Calculated properties

Q: What does HSE06 give for Ra2IrO5 [Pnma]?
A: The computed band-gap energy is 1.9 eV.

Q: What does r2SCAN+DMFT at 600 K with no U on the anions, paramagnetic, from the conductivity under 0.5 eV give for Na3Ti8O16 [Pm]?
A: The ħω_p (DMFT, σ(ω) integrated from 0 to 0.5 eV) is 1.46 eV.

Task: estimate the r²SCAN result for HfTe5 [Cmcm] (wavelength: 633, thickness: 10).
Answer: ⟨ε$_2$^inter⟩ (λ = 800–2500 nm) 30.4

Task: estimate the r²SCAN result for the (211) surface of HoAlO$_3$ (holmium aluminate) [Pm$\bar{3}$m, no. 221] (remark: perhaps lowered by a distortion).
Answer: surface energy γ 1.4 J m-2

Task: estimate the HSE06+D3 result for AgInGeSe$_4$ [I$\bar{4}$, no. 82].
Answer: net magnetic moment μ 0.0 μB per atom

Q: What does r²SCAN give for the (110) surface of fcc iridium?
A: The work function Φ is 5.2 eV.
Experimentally, it has a work function of 5.42 eV (fcc, single crystal, (110) face, field emission retarding potential).

Q: What does r²SCAN give for the (310) surface of Mn$_8$Ir [I4/mmm, no. 139]?
A: The surface energy γ is 1.9 J m-2.

Task: estimate the HSE06 result for YIn$_3$N$_4$ [Cm, no. 8] (temperature: 300).
Answer: BTE-calculated κ$_{latt}$ in the direction of easiest heat flow at 300 K (DFT-HSE06) 57.88 W/m-K, direction-averaged LTC in the isotopically pure limit at 300 K (phonon BTE at the HSE06 level) 49.02 W/m-K, four-phonon scattering fraction for heat-carrying phonons at 300 K (BTE, HSE06) 5.0 %, mean free path above which phonons carry half of the heat at 300 K (Boltzmann transport, HSE06) 111.0 nm, κ$_{ph}$(300 K) along a from HSE06 Boltzmann transport calculations 46.98 W/m-K and phononic thermal conductivity κ$_{ph}$ parallel to the crystallographic b axis at 300 K from the BTE at the HSE06 level 57.88 W/m-K